Simulation summary

r2SCAN predicts that monoclinic YMg2SbO6 (No. 12) has a ρ of 4.61 g/cm3, a ΔE vs. competing phases of 98 meV atom⁻¹ and an E_coh of 5.40 eV atom⁻¹.
HSE06 predicts that monoclinic Cs2Hf6O13 (No. 12) has a theoretical band gap of 5.99 eV.
r2SCAN gives hexagonal Au3Hg (No. 194) a V/N of 18.4 Å^3/atom.
r2SCAN gives orthorhombic HfSnO4 (No. 47) a κL along a at 300 K (BTE, r2SCAN) of 22.97 W/(m·K), a κph(300 K) parallel to b from the Peierls–Boltzmann equation at the r²SCAN level of 20.46 W/(m·K), a c-axis κ_lat at 300 K from first-principles Boltzmann transport (r²SCAN) of 37.16 W/(m·K), a phonon MFP at 50% of cumulative κL at 300 K from the Boltzmann transport equation with r2SCAN of 52.8 nm, an isotropic average of the lattice thermal conductivity tensor at 300 K without isotopic disorder (phonon Boltzmann equation, r2SCAN meta-GGA) of 27.43 W/(m·K) and a four-phonon (4ph) share of scattering among the phonons responsible for heat transport at 300 K from the Peierls–Boltzmann equation in r2SCAN of 4.5 %.
HSE06 gives Mg2CdV2O8 (Cmce) a theoretical direct band gap of 4.69 eV.
r2SCAN gives orthorhombic LiNd2O3 (No. 71) a formation energy from the elements of -3.01 eV atom⁻¹.
HSE06 gives cubic Sr2Ge (No. 225) a theoretical band gap of 0.76 eV.
r2SCAN+rVV10 gives rhombohedral Dy6H8S5 (No. 166) a bulk elastic modulus of 101 GPa.